Calculated properties

| Compound | Case | Method | Remark | Effective coordination number of In | Largest displacement of In from its ideal site [Å] | Largest displacement of O from its ideal site [Å] | Mean bond length of H [Å] | Shortest bond of H [Å] | Effective coordination number of H |
|---|---|---|---|---|---|---|---|---|---|
| anatase TiO2 co-doped with 1 In substituting for Ti and 1 interstitial H per 16 formula units | lowest arrangement found, stress-free, space group Pm | r2SCAN+rVV10 | not checked against measurements | 5.8 | 0.03 | 0.39 | 0.976 | 0.976 | 1 |